First-principles data

r2SCAN gives ZrCo2RuB (P4/mmm) an average interband dielectric loss factor ε″ over the 800–2500 nm band of 22.